compound, symmetry, case, method, remark, substitutional energy [eV]
tetragonal Mg2ZrTiO6, "P4mm, no. 99", "indium substituting for titanium, 1 in 4", HSE06, doubtful: it includes the strain energy of another functional's geometry, 7.5
tetragonal CuGaBr4, "I-4, no. 82", "tellurium substituting for bromine, 1 in 20", LDA, doubtful: it includes the strain energy of another functional's geometry, 2.0